Simulation summary

With r2SCAN, we obtain for Mg2Cu5Ga4 (space group Fmmm) a shortest Cu–Ga distance of 2.45 Å, a shortest Cu–Cu distance of 2.49 Å and a shortest Mg–Cu distance of 2.77 Å.

Calculations on the 193Ir Mössbauer spectrum of VIrCuGa (space group F-43m, No. 216) with r2SCAN yield a δIS (Ir, rel. to Ir metal) of 0.93 mm/s and a quadrupole splitting (QS) at the Ir site of 0.00 mm/s.

With r2SCAN, we obtain for La2Y2Mg (space group C2/m) a Fermi-level DOS projected onto La 5d orbitals (per eV per La atom) of 1.06, a Fermi-level DOS projected onto La 4f orbitals (per eV per La atom) of 0.13 and a Fermi-level DOS projected onto Y 4d orbitals (per eV per Y atom) of 0.98.

Calculations on Ba2SrMg (space group P4mm, No. 99) with r2SCAN yield a ρ × λ (worst axis) of 72.6 ×10⁻¹⁶ Ω m² and a transport spin polarisation of 18 %.

Calculations on ScCo4Sn4Ge2 (space group I-42m, No. 121) with r2SCAN yield a scandium electric field gradient (Vzz) of 3.81 ×10²¹ V/m², a quadrupole asymmetry parameter for scandium of 0.00, a magnitude of the Sc quadrupole coupling constant of 20.3 MHz, a highest Sc NQR frequency of 4.34 MHz, a cobalt electric field gradient (Vzz) of -3.47 ×10²¹ V/m² and a quadrupole asymmetry parameter for cobalt of 0.19.

With r²SCAN+rVV10, we obtain for CuSc5Te8 (space group F-43m, No. 216) an average volume per atom of 30.2 Å³ per atom.

Calculations on Ca2PdCuSb2 (space group P-6m2, No. 187) with r2SCAN yield a hyperbolic bandwidth of 0.45 eV and an avg. Im ε_inter for λ from 800 to 2500 nm of 8.0.

With r2SCAN, we obtain for C14 Laves phase NbFe2 a niobium electric field gradient (Vzz) of 0.16 ×10²¹ V/m², a quadrupole asymmetry parameter for niobium of 0.00, a magnitude of the Nb quadrupole coupling constant of 1.21 MHz and a highest Nb NQR frequency of 0.201 MHz.